Calculated properties

Q: What does scalar-relativistic PBE0 give for a two-atom system of uncharged Sc and Hf in free space (lowest electronic state found, relative to the separated-atom limit) (remark: not checked against measurements)?
A: The interaction energy (0.3 Å apart) is 8564.1 eV, the interaction energy (0.35 Å apart) is 5704.5 eV, the interaction energy (0.4 Å apart) is 3901.9 eV, the interaction energy (0.45 Å apart) is 2715.8 eV, the interaction energy (0.5 Å apart) is 1936.5 eV and the interaction energy (0.6 Å apart) is 1057.0 eV.

Q: What does scalar-relativistic r²SCAN give for a two-atom system of uncharged W and Ir in free space (lowest electronic state found, relative to the separated-atom limit) (remark: not checked against measurements; lacks spin-orbit coupling, which matters here)?
A: The interaction energy (1.8 Å apart) is -1.598 eV and the interaction energy (2 Å apart) is -4.345 eV.

Q: What does scalar-relativistic Hartree-Fock give for an isolated pair of neutral Al and P atoms (lowest electronic state found, relative to the separate atoms) (remark: not checked against measurements)?
A: The interaction energy (0.125 Å apart) is 9992.2 eV, the interaction energy (0.15 Å apart) is 7354.0 eV, the interaction energy (0.2 Å apart) is 4309.3 eV, the interaction energy (0.25 Å apart) is 2709.3 eV, the interaction energy (0.3 Å apart) is 1811.5 eV and the interaction energy (0.35 Å apart) is 1282.0 eV.

Q: What does scalar-relativistic LDA give for a two-atom system of uncharged Ne and Hf in free space (lowest electronic state found, relative to the separated-atom limit) (remark: not checked against measurements; lacks spin-orbit coupling, which matters here)?
A: The interaction energy (2.4 Å apart) is 0.172 eV, the interaction energy (2.6 Å apart) is 0.083 eV, the interaction energy (2.8 Å apart) is 0.036 eV, the interaction energy (3 Å apart) is -0.002 eV and the interaction energy (3.25 Å apart) is -0.024 eV.

Task: estimate the scalar-relativistic MP2 result for an isolated pair of neutral Mg and Y atoms (lowest electronic state found, relative to the separate atoms) (remark: not checked against measurements).
Answer: interaction energy (0.6 Å apart) 550.7 eV, interaction energy (0.7 Å apart) 326.3 eV, interaction energy (0.8 Å apart) 207.6 eV, interaction energy (0.9 Å apart) 140.5 eV, interaction energy (1 Å apart) 98.59 eV and interaction energy (1.1 Å apart) 69.68 eV

Task: estimate the scalar-relativistic PBE0 result for an isolated pair of neutral Be and Ga atoms (lowest electronic state found, relative to the separate atoms) (remark: not checked against measurements).
Answer: interaction energy (0.8 Å apart) 59.51 eV, interaction energy (0.9 Å apart) 38.83 eV, interaction energy (1 Å apart) 26.25 eV, interaction energy (1.1 Å apart) 18.04 eV, interaction energy (1.2 Å apart) 12.39 eV and interaction energy (1.3 Å apart) 8.400 eV

Task: estimate the scalar-relativistic r²SCAN result for a two-atom system of uncharged In and Hf in free space (lowest electronic state found, relative to the separated-atom limit) (remark: not checked against measurements; lacks spin-orbit coupling, which matters here).
Answer: interaction energy (1.1 Å apart) 168.7 eV, interaction energy (1.2 Å apart) 110.9 eV, interaction energy (1.3 Å apart) 73.66 eV, interaction energy (1.4 Å apart) 49.39 eV, interaction energy (1.5 Å apart) 33.29 eV and interaction energy (1.6 Å apart) 22.37 eV

Task: estimate the scalar-relativistic r²SCAN result for a two-atom system of uncharged P and Kr in free space (lowest electronic state found, relative to the separated-atom limit) (remark: not checked against measurements).
Answer: interaction energy (3 Å apart) 0.238 eV, interaction energy (3.25 Å apart) 0.096 eV and interaction energy (3.5 Å apart) 0.032 eV

Task: estimate the scalar-relativistic MP2 result for a two-atom system of uncharged O and Zn in free space (lowest electronic state found, relative to the separated-atom limit) (remark: not checked against measurements).
Answer: interaction energy (0.125 Å apart) 11408.7 eV, interaction energy (0.15 Å apart) 8211.4 eV, interaction energy (0.2 Å apart) 4652.0 eV, interaction energy (0.25 Å apart) 2907.5 eV, interaction energy (0.3 Å apart) 1959.6 eV and interaction energy (0.35 Å apart) 1353.3 eV

Task: estimate the scalar-relativistic r²SCAN result for a two-atom system of uncharged Li and Hg in free space (lowest electronic state found, relative to the separated-atom limit) (remark: not checked against measurements).
Answer: interaction energy (0.9 Å apart) 59.18 eV, interaction energy (1 Å apart) 38.91 eV, interaction energy (1.1 Å apart) 26.03 eV, interaction energy (1.2 Å apart) 17.74 eV, interaction energy (1.3 Å apart) 12.27 eV and interaction energy (1.4 Å apart) 8.573 eV

Q: What does scalar-relativistic ωB97M-V give for an isolated pair of neutral Be and Br atoms (lowest electronic state found, relative to the separate atoms) (remark: not checked against measurements)?
A: The interaction energy (1.4 Å apart) is 2.415 eV, the interaction energy (1.5 Å apart) is -0.079 eV and the interaction energy (1.6 Å apart) is -1.633 eV.

Task: estimate the scalar-relativistic Hartree-Fock result for a two-atom system of uncharged P and Lu in free space (lowest electronic state found, relative to the separated-atom limit) (remark: not checked against measurements).
Answer: interaction energy (0.25 Å apart) 9970.0 eV, interaction energy (0.3 Å apart) 6314.8 eV, interaction energy (0.35 Å apart) 4213.7 eV, interaction energy (0.4 Å apart) 2929.2 eV, interaction energy (0.45 Å apart) 2086.9 eV and interaction energy (0.5 Å apart) 1506.3 eV

Task: estimate the scalar-relativistic MP2 result for an isolated pair of neutral O and Mn atoms (lowest electronic state found, relative to the separate atoms) (remark: not checked against measurements).
Answer: interaction energy (0.125 Å apart) 9826.6 eV, interaction energy (0.15 Å apart) 7142.2 eV, interaction energy (0.2 Å apart) 4077.1 eV, interaction energy (0.25 Å apart) 2518.1 eV, interaction energy (0.3 Å apart) 1664.4 eV and interaction energy (0.35 Å apart) 1160.7 eV

Task: estimate the scalar-relativistic PBE0 result for a two-atom system of uncharged Si and Ba in free space (lowest electronic state found, relative to the separated-atom limit) (remark: not checked against measurements).
Answer: interaction energy (0.25 Å apart) 8174.8 eV, interaction energy (0.3 Å apart) 5444.1 eV, interaction energy (0.35 Å apart) 3714.9 eV, interaction energy (0.4 Å apart) 2597.9 eV, interaction energy (0.45 Å apart) 1880.9 eV and interaction energy (0.5 Å apart) 1407.4 eV

Q: What does scalar-relativistic ωB97M-V give for a two-atom system of uncharged Pd and Bi in free space (lowest electronic state found, relative to the separated-atom limit) (remark: not checked against measurements; lacks spin-orbit coupling, which matters here)?
A: The interaction energy (1.2 Å apart) is 138.7 eV, the interaction energy (1.3 Å apart) is 90.01 eV, the interaction energy (1.4 Å apart) is 57.76 eV, the interaction energy (1.5 Å apart) is 36.81 eV, the interaction energy (1.6 Å apart) is 23.17 eV and the interaction energy (1.8 Å apart) is 8.396 eV.

Task: estimate the scalar-relativistic PBE0 result for a two-atom system of uncharged Mg and Cd in free space (lowest electronic state found, relative to the separated-atom limit) (remark: not checked against measurements).
Answer: interaction energy (1.8 Å apart) 5.738 eV, interaction energy (2 Å apart) 3.118 eV, interaction energy (2.2 Å apart) 1.661 eV, interaction energy (2.4 Å apart) 0.842 eV, interaction energy (2.6 Å apart) 0.385 eV and interaction energy (2.8 Å apart) 0.137 eV

Task: estimate the scalar-relativistic MP2 result for a two-atom system of uncharged Ru and Sn in free space (lowest electronic state found, relative to the separated-atom limit) (remark: not checked against measurements; less sure, as one determinant describes the pair poorly).
Answer: interaction energy (2.2 Å apart) -1.286 eV

Task: estimate the scalar-relativistic LDA result for a two-atom system of uncharged In and Xe in free space (lowest electronic state found, relative to the separated-atom limit) (remark: not checked against measurements).
Answer: interaction energy (0.35 Å apart) 9572.7 eV, interaction energy (0.4 Å apart) 6692.9 eV, interaction energy (0.45 Å apart) 4845.0 eV, interaction energy (0.5 Å apart) 3583.9 eV, interaction energy (0.6 Å apart) 2020.2 eV and interaction energy (0.7 Å apart) 1186.6 eV

Task: estimate the scalar-relativistic PBE0 result for a two-atom system of uncharged Sc and Pd in free space (lowest electronic state found, relative to the separated-atom limit) (remark: not checked against measurements).
Answer: interaction energy (0.6 Å apart) 952.7 eV, interaction energy (0.7 Å apart) 538.9 eV, interaction energy (0.8 Å apart) 309.1 eV, interaction energy (0.9 Å apart) 183.4 eV, interaction energy (1 Å apart) 111.8 eV and interaction energy (1.1 Å apart) 68.76 eV

Q: What does scalar-relativistic CCSD(T) give for a two-atom system of uncharged Ge and Cs in free space (lowest electronic state found, relative to the separated-atom limit) (remark: not checked against measurements)?
A: The interaction energy (0.7 Å apart) is 848.5 eV, the interaction energy (0.8 Å apart) is 515.6 eV, the interaction energy (0.9 Å apart) is 319.0 eV, the interaction energy (1 Å apart) is 205.0 eV, the interaction energy (1.1 Å apart) is 136.8 eV and the interaction energy (1.2 Å apart) is 93.57 eV.

Q: What does scalar-relativistic MP2 give for an isolated pair of neutral F and Sb atoms (lowest electronic state found, relative to the separate atoms) (remark: not checked against measurements)?
A: The interaction energy (0.5 Å apart) is 917.1 eV, the interaction energy (0.6 Å apart) is 515.2 eV, the interaction energy (0.7 Å apart) is 306.8 eV, the interaction energy (0.8 Å apart) is 192.3 eV, the interaction energy (0.9 Å apart) is 122.7 eV and the interaction energy (1 Å apart) is 74.55 eV.

Q: What does scalar-relativistic ωB97M-V give for a two-atom system of uncharged Sc and Fe in free space (lowest electronic state found, relative to the separated-atom limit) (remark: not checked against measurements)?
A: The interaction energy (0.2 Å apart) is 10227.2 eV, the interaction energy (0.25 Å apart) is 6321.1 eV, the interaction energy (0.3 Å apart) is 4053.8 eV, the interaction energy (0.35 Å apart) is 2713.7 eV, the interaction energy (0.4 Å apart) is 1898.3 eV and the interaction energy (0.45 Å apart) is 1381.4 eV.

Task: estimate the scalar-relativistic PBE0 result for a two-atom system of uncharged Cl and Sr in free space (lowest electronic state found, relative to the separated-atom limit) (remark: not checked against measurements).
Answer: interaction energy (1.1 Å apart) 86.20 eV, interaction energy (1.2 Å apart) 58.65 eV, interaction energy (1.3 Å apart) 40.23 eV, interaction energy (1.4 Å apart) 27.55 eV, interaction energy (1.5 Å apart) 18.19 eV and interaction energy (1.6 Å apart) 11.38 eV

Task: estimate the scalar-relativistic MP2 result for a two-atom system of uncharged V and Br in free space (lowest electronic state found, relative to the separated-atom limit) (remark: not checked against measurements; less sure, as one determinant describes the pair poorly).
Answer: interaction energy (1.6 Å apart) 5.791 eV and interaction energy (2 Å apart) -2.458 eV